Calculated properties

[DFT (r2SCAN)] reduced-density amorphous InGaZnO4 (ρ = 5.24 g cm⁻³), In atom (bonded to 5 O; to 6 O without the defect; 2.06 Å from the defect) at an O vacancy holding one H (charge -1; as H on metal; the missing O was bonded to 2 In and 2 Zn; nearest metals In at 1.7 Å, Zn at 1.8 Å, In at 2.1 Å, Zn at 2.3 Å and Ga at 3.4 Å) (remark: such values missed their lab check, which had only other elements; a learned potential made the glass; it may ionize in a larger cell; metals trap two of the electrons, and in HSE06 such forms are almost never as stable as charge +1): quadrupole coupling constant C_Q of ¹¹⁵In = -221 MHz, asymmetry ηQ of the quadrupole coupling tensor = 0.72
[hybrid DFT (HSE06)] interstitial H2 molecule in a-InGaZnO of composition In:Ga:Zn = 2:2:1, sites beside voids, averaged (remark: a learned potential made the glass; not checked against measurements): lowest single-hop migration barrier of H2 in charge state 0 = 0.71 eV, smallest single-jump activation barrier for converting H2 into one metal-coordinated H and one OH (q = 0) = 0.70 eV
[DFT (r2SCAN)] La-doped wurtzite GaN with La on 8.33% of cation sites, uniform switching path through layered-hexagonal, (0001) film, ε_biax = -1%, one quasirandom Ga44La4N48 cell (remark: not checked against measurements): ferroelectric switching barrier = 515.1 meV per formula unit, reaction energy of polarization switching, E_final − E_initial, without dopant rearrangement = 1.0 meV per formula unit, half of the polarisation reversal 2P_s along the c-axis = 129.9 μC/cm²
[B3LYP-D4/C-PCM with 12 explicit outer waters] [Ti(OH)(H2O)5]³⁺(aq), singlet state, octahedral geometry: average Ti–OH bond length = 1.729 Å, mean Ti–O(water) bond distance = 2.034 Å, ⟨nHB⟩ donated to outer-shell waters = 10.5, average number of solute–outer water hydrogen bonds with the solute as acceptor = 0.5
[r2SCAN+rVV10] amorphous SiO2 with 4.1 OH/nm², band of the wag of CH2 bonded to two C (one mode per cell) at the reacting site after the step O-H* + Si(nPr)Cl3 → O-Si(nPr)Cl2* + HCl, 1.5 nm² per periodic cell (remark: not checked against measurements; one small patch, and a learned potential made the glass; the product may have lower forms): IR intensity per cell with the field normal to the surface = 0.9 km/mol
[r2SCAN on r2SCAN+rVV10 geometries] Nb_Li defect at the (11-20) 180° domain wall in R3c LiTaO3, on the Y wall with the defect in charge state +4 at (0.25, 0.25, 0.25) of the paraelectric parent's rhombohedral cell, one defect every 81 Å² of wall (remark: not checked against measurements; the periodic cell distorts the wall's potential step; uncorrected for its images' field, which can attract the wall): domain-wall step barrier through the defect, easier direction = 1.089 eV, harder-direction activation barrier for a domain-wall step across the defect = 1.103 eV, overall DW propagation barrier across the defect site (easier direction) = 1.103 eV, overall barrier to wall passage through the defect, higher-barrier direction = 1.144 eV
[r2SCAN+rVV10] bare Mo(110), reaction Mo(CO)6 → Mo(CO)5* + CO* at a full inhibitor layer of C6H6 (bound by C6H6 → C6H5* + ½ H2; 2.6 per nm²), 1.54 nm² cell (remark: not checked against measurements; the inhibitors move aside, over an unknown barrier): final-state energy with products adsorbed, relative to reactants at infinite separation = -1.79 eV
[DFT-PBEsol] Si(110) with each topmost Si atom capped by a single H, band of the rock of CH3 bonded to Si (mixed with the antisymmetric Si-C stretch of CH3 bonded to Si; the 3rd highest in wavenumber of 3 such; 2 modes per cell) at the reacting site after the step Si-H* + SiMe3(NMe2) → Si-SiMe3* + HNMe2, 1.3 nm² per periodic cell (remark: not checked against measurements; the product may have lower forms; rough, from few k-points): in-plane IR intensity per cell (x + y) = 7.2 km/mol
[transition-state theory on r2SCAN+rVV10] Ru(0001) (clean surface), reaction [C6H17N2Si]* + HfCp2Cl2 → Cl* + [C6H17N2Si]Hf(C5H5)2Cl* (HfCp2Cl2 = dichlorobis(cyclopentadienyl)hafnium) at a full inhibitor layer of bis(dimethylamino)dimethylsilane (bound by SiMe2(NMe2)2 → SiC6H17N2* + ½ H2; 1.9 per nm²), 10 Pa gas pressure, 1.57 nm² cell (remark: not checked against measurements; from a constrained structure, not a true saddle; the product can fall back, so it assumes a further step that takes 1 s; the true top may be higher; with estimated vibrations): common logarithm of the net per-site reaction rate in s⁻¹ at 150 °C, competition from other reactions ignored = -18.7, common logarithm of the net per-site reaction rate in s⁻¹ at 250 °C, competition from other reactions ignored = -17.0, common logarithm of the net per-site reaction rate in s⁻¹ at 350 °C, competition from other reactions ignored = -16.6
[TASK] interstitial H near the interface of amorphous ZrO2 on amorphous Al2O3, 1.7 Å into the amorphous Al2O3 from interface 1, bonded to 1 O at charge +1, bonded to 1 Al at charge -1 (remark: one site in one model; the H stays a proton, with its electrons on the stack's own atoms; the same calculation in HSE06 missed its lab check): Hubbard U of the defect level, U_eff, with q = 0 as the middle charge state = -1.64 eV
[rev-vdW-DF2] surface-bound Ta(CH3)2Cl on silicon-terminated TaSi2(10-12) (remark: the surface itself rearranges): shortest Ta–Si bond length between adsorbate and surface = 2.60 Å, shortest bond from adsorbate Ta to surface Ta = 2.95 Å, shortest C–Ta bond length between adsorbate and surface = 2.58 Å, shortest H–Ta bond length between adsorbate and surface = 2.25 Å, shortest Cl–Ta bond length between adsorbate and surface = 2.59 Å, maximum Ta-C bond length within the adsorbate = 2.24 Å
[r2SCAN-D4//ωB97X-D3(BJ)] gas-phase reaction Si(OCH3)3(CH2CH2CH3) + SiH(OSiH3)3 → SiH(OCH3)2(CH2CH2CH3) + Si(OCH3)(OSiH3)3, second reactant: a molecular model of a hydride; surface modeled: silica (remark: not checked against measurements): enthalpy of the singlet transition state relative to the separated reactants at 298 K = 69.6 kJ/mol
[DFT (LDA)] polar orthorhombic (Pca21) Hf0.5Zr0.5O2, (101) film at -3% biaxial strain, one quasi-random Hf16Zr16O64 cell, single domain, axis 1 the long one and 3 along the polarization as counted from fluorite (remark: not checked against measurements): elastic constant C44 = 99 GPa, elastic constant C55 = 109 GPa, elastic constant C66 = 154 GPa
[DFT (r2SCAN)] TiN (space group Fm-3m, no. 225), vacancy-mediated aluminum diffusion, substituting for N, as a complex with a vacant N site (remark: not checked against measurements; activation energies built on it missed their lab check): activation energy for migration in three dimensions = 2.27 eV, peak energy of the highest impurity–vacancy exchange step, measured from the most strongly bound impurity–vacancy pair = 1.26 eV
[RPBE] Si-site Sb at the (111) twin boundary in NiSi (MnP structure type), 1 solute atom per 1.14 nm² (remark: not checked against measurements; the cut leaves faces that lie above the crystal's plain ones): Rice-Wang embrittlement energy per solute atom, signed negative for embrittlers and positive for cohesion enhancers, solute not redistributed after cleavage = -1.44 eV
[binary-encounter-Bethe (BEB) theory on Hartree-Fock orbitals with an ωB97M-V threshold] gaseous Si2H5, name: disilanyl radical (remark: not checked against measurements): Maxwellian EII rate coefficient at kT_e = 2 eV = 4.4e-16 m³/s, Maxwellian EII rate coefficient at kT_e = 3 eV = 2.9e-15 m³/s, Maxwellian EII rate coefficient at kT_e = 5 eV = 1.6e-14 m³/s, Maxwellian EII rate coefficient at kT_e = 10 eV = 7.4e-14 m³/s
[r2SCAN+rVV10//rev-vdW-DF2] the reaction CHCHCHC* + O* → CCHCHC* + OH* on Ni(111) (remark: not checked against measurements): reaction energy for separately adsorbed reactants and products = 0.02 eV
[ωB97M-V with measured sublimation enthalpies and rev-vdW-DF2's formation energy of the solid] reaction 4/3 AlH3(N(CH3)3)(g) + IrCl(CO)3(g) → IrAl(s) + 1/3 AlCl3(g) + 4/3 N(CH3)3(g) + 3 CO(g) + 2 H2(g) (remark: this method missed its lab check): ΔHr at 298 K = -1.62 eV
[DFT (LDA)] 4-layer stack of InSe in AbbA CaaC AbbA BaaB stacking, anion positions in capital letters, lowest atomic plane first (remark: not checked against measurements): valence band maximum with respect to the top-surface vacuum level = -5.558 eV, conduction-band minimum (CBM) measured from the upper-surface vacuum level = -4.870 eV
[r2SCAN+SOC] Lu6Ni2Ga (space group Immm, no. 71), structure optimized with r2SCAN, axes chosen so that c > b > a: ballistic-limit conductance per cross-sectional area, current crossing the (111) plane = 0.209 ×10¹⁵ S/m²
[hybrid DFT (HSE06)] an O vacancy near the interface of ZrO2/SiO2 on Si(001), 2.2 Å into the amorphous SiO2 from interface 1, the upper (001) face of Si against SiO2, at a site bonded to 2 Si (remark: one site in one model; one charge is only metastable; not converged with the cell's size; this method missed its lab check; includes rebonding): configuration-coordinate difference ΔQ between the +2 and 0 charge states = 9.3 amu^½ Å
[r2SCAN+SOC + Boltzmann transport with a constant mean free path] RhGe (space group Pnma), r2SCAN structure, axes b < a < c (remark: not checked against measurements): three-axis average of the transverse orbital MR at a field-mean free path product of 100 T nm = 1.8 %, three-axis average of the transverse orbital MR at a field-mean free path product of 1000 T nm = 50 %, longitudinal orbital MR (three-axis average, field × mean free path = 100 T nm) = 0.77 %, longitudinal orbital MR (three-axis average, field × mean free path = 1000 T nm) = 25 %
[r2SCAN+rVV10] WCl6 on 2×1-reconstructed Si0.5Ge0.5(100) with both atoms of each dimer capped by one H, 0.82 intact molecules per nm² (remark: the gap nearly closes, so it's sensitive to the cell and method; one random arrangement of the alloy): energy cost of deforming the surface to its adsorbed geometry = 0.01 eV, adsorbate contribution to the deformation energy = 0.01 eV, interaction energy between the distorted adsorbate and distorted surface = -0.66 eV, ΔEc,nl on adsorption (nonlocal dispersion term) = -0.42 eV
[ωB97M-V//ωB97X-D3(BJ)] As + N dissociation channel of the isolated AsN molecule, parent molecule: arsenic mononitride (remark: not checked against measurements): bond dissociation energy at 0 K = 4.65 eV
[rev-vdW-DF2//r2SCAN+rVV10] Cl-adsorbed Cu(100) (θ = 11.8 Cl/nm², initially adsorbate-free surface), removal of one surface atom as Cu(g), 1.01 nm² slab cell (remark: not checked against measurements; a rebuilt layer, which a real surface needn't reach; an upper bound): removal energy at the easiest site found, with any ligands taken from the surface = 4.40 eV
[r2SCAN+rVV10] polar orthorhombic ZrO2 with Si substituting for 3.12% of the cations, unstressed, disorder represented by a single Zr31SiO64 quasirandom cell (remark: not checked against measurements): mean optical dielectric constant = 5.01
[r2SCAN with HSE06 band edges] ferroelectric LiNbO3 (space group R3c, no. 161), point defect W_Li (remark: spin-orbit coupling matters here, and is left out; less sure for a partly filled d or f shell; a charge may not be stable; the host's gap is unsure): (+3/+4) charge transition level above the VBM = 3.59 eV, (+3/+4) charge transition level below the CBM = 1.44 eV, (+2/+3) charge transition level above the VBM = 3.71 eV, (+2/+3) charge transition level below the CBM = 1.32 eV, (+1/+2) charge transition level above the VBM = 3.81 eV, (+1/+2) charge transition level below the CBM = 1.22 eV
[DFT (LDA)] monoclinic (P21/c) ZrO2 with Ge on 6.25% of the cation sites, clamped to the polar phase's (001) plane at 0% biaxial strain, in its own lowest orientation, one quasi-random Zr30Ge2O64 cell (remark: not checked against measurements): relative energy (polar Pca2_1 film = 0) = -23.2 meV per formula unit
[rev-vdW-DF2//r2SCAN+rVV10] bare W(110), reaction [S]* + Mo(CO)6 → [S]Mo(CO)5* + CO at a full inhibitor layer of benzenethiol (bound by PhSH → C6H5* + S* + ½ H2; 2.0 per nm²), 1.48 nm² cell (remark: not checked against measurements; from a constrained structure, not a true saddle): ETS − E(separated reactants) = -0.24 eV, Ea from the adsorbed state = 0.20 eV
[r2SCAN+rVV10] amorphous Si3N4 film surface with NH2 and NH site densities of 4.3 and 4.3 nm⁻², respectively, reaction N-H* + Ru(EtCp)2 → N-Ru(EtCp)* + EtCpH (Ru(EtCp)2 = bis(ethylcyclopentadienyl)ruthenium) at a full inhibitor layer of butanoic acid (bound by nPrCOOH + NH2* → C4H7O2* + NH3; 4.3 per nm²), less one molecule per cell,, in-plane cell area 1.16 nm² (remark: an unconfirmed saddle; one patch of a glass that a learned potential made; the slab has a lower form): H–C distance of the forming or breaking bond in the activated complex = 1.37 Å, Ru–N distance of the forming or breaking bond in the activated complex = 2.17 Å, N–H distance of the forming or breaking bond in the activated complex = 1.43 Å, TS Ru–C distance (reacting, shortest of 5) = 2.50 Å, maximum reacting Ru-C separation at the transition state among 5 = 3.85 Å
[HSE06 (relaxed in HSE06)] F on O's site in amorphous In-Ga-Zn oxide (In:Ga:Zn = 1:3:2), at an O site originally bonded to Ga at 1.85 Å, In at 2.06 Å, In at 2.12 Å, Zn at 2.47 Å, Fermi level at the conduction band minimum, against ½F2 and ½O2 (remark: a learned potential made the glass; not checked against measurements; one site in one model): charged-state formation energy (q = +1) = -0.15 eV
[one-shot HSE06 on r2SCAN+rVV10 orbitals and geometries] polar o-phase (Pca21) Hf0.5Zr0.5O2 (111) film with 5 layers of metal ions and vacuum on both sides, polar axis: c, ordering: alternate Hf and Zr planes, adsorbate loading per face: 3 H2O per 45 Å² (remark: not checked against measurements; includes the effect of the field from its faces' net charge): surface excess energy per unit area relative to the parent crystal and gaseous H2O at 0 K, averaged over both sides = 0.106 J/m2, energy measured from the monoclinic (P21/c) bulk and a reservoir of free H2O at 0 K = 96.2 meV per cation